Formula	Symmetry	System	Theory	Result
Cr5P4	I4/m	Mo substituting for Cr (12-fold site), 1 in 15	r²SCAN-L	density of states within about 0.4 eV of the Fermi level 0.572 states/eV per atom
Nb2ScMgN4	#10	neutral Sc-on-Mg antisite defect, 32-atom cell	vdW-DF-C09	density of states within about 0.4 eV of the Fermi level 0.320 states/eV per atom
orthorhombic TiNiSi	Pnma	neutral Si-on-Ni antisite, 24-atom cell	SOGGA	density of states within about 0.4 eV of the Fermi level 0.585 states/eV per atom
Zr3MgC2	#194	-	MS1	density of states within about 0.4 eV of the Fermi level 0.513 states/eV per atom
YMg2Si2	#123	-	vdW-DF3-opt2	density of states within about 0.4 eV of the Fermi level 0.341 states/eV per atom
Ga2PdIrLa	#129	neutral Pd monovacancy, 30-atom cell	AM05	density of states within about 0.4 eV of the Fermi level 0.672 states/eV per atom
MgScPt4Si2	Amm2	neutral Si vacancy (9-fold site), 24-atom cell	DFT (PBEsol)	density of states within about 0.4 eV of the Fermi level 0.355 states/eV per atom
NbIrNiZn	I-4m2	Al substituting for Ni, 1 in 8	DFT (r2SCAN)	density of states within about 0.4 eV of the Fermi level 0.542 states/eV per atom
cubic MoBaO3	-	Hf dopant on a Mo site, 1 in 8	DFT (LDA)	density of states within about 0.4 eV of the Fermi level 0.375 states/eV per atom
RhSi2	#12	Au dopant on a Rh site (site 2 of 2), 1 in 12	hybrid DFT (HSE06)	density of states within about 0.4 eV of the Fermi level 0.184 states/eV per atom
Sn7Y3	#65	neutral Sn monovacancy (site 3 of 4), 30-atom cell	HSE12	density of states within about 0.4 eV of the Fermi level 0.308 states/eV per atom
Ga4N3As	#31	neutral Ga monovacancy (site 2 of 4), 32-atom cell	DFT (r2SCAN)	density of states within about 0.4 eV of the Fermi level 0.234 states/eV per atom
Y4AsSe3	Pm-3m	neutral As interstitial, 32-atom cell	HISS	density of states within about 0.4 eV of the Fermi level 0.305 states/eV per atom
V2WTaS8	#187	neutral S monovacancy (site 4 of 4), 36-atom cell	rVV10	density of states within about 0.4 eV of the Fermi level 0.421 states/eV per atom; spin polarisation near the Fermi level -24.11 %; net spin moment of the cell 5.517 μB; largest spin moment on one atom 0.841 μB
Au14MnGe	#38	neutral Au monovacancy (site 6 of 7), 32-atom cell	DFT (r2SCAN)	density of states within about 0.4 eV of the Fermi level 0.340 states/eV per atom; spin polarisation near the Fermi level -5.77 %; net spin moment of the cell 8.47 μB; largest spin moment on one atom 4.385 μB
AlZr3C2 MAX phase	#194	Ta dopant on a Zr site (3-fold site), 1 in 24	AM05	density of states within about 0.4 eV of the Fermi level 0.303 states/eV per atom